Simulation summary

Compound; Symmetry; Functional; Remark; ΔHf [eV/atom]
LiAgHgSiSe4; Pc; r2SCAN; doubtful: it includes the strain energy of another functional's geometry; -0.58
Pu2Pd2In; #127; PET-OMat-S (machine-learned potential); not the ground state; -0.56